First-principles data

Compound  System  Functional  Remark  Result
amorphous SiO2 with 4.1 OH per 100 Å² of surface  reaction [C2H3O2]* + HfCp2Me2 → Me* + [C2H3O2]Hf(C5H5)2Me (HfCp2Me2 = bis(cyclopentadienyl)dimethylhafnium) at a full inhibitor layer of acetic acid (bound by AcOH + OH* → C2H3O2* + H2O; 3.4 per nm²), surface cell area 1.45 nm²  r²SCAN+rVV10  not checked against measurements; a higher saddle may lie on the way; an unconfirmed saddle; one patch of a glass that a learned potential made; the slab has a lower form  apparent activation energy relative to the separated reactants 0.30 eV; energy barrier with respect to the adsorbed state 1.10 eV
the gas-phase reaction SeHCl → Se + HCl  -  PBE0-D3(BJ)  not checked against measurements  298 K reaction enthalpy 140.6 kJ/mol; reaction entropy at 298 K and 1 bar 100 J/(mol K)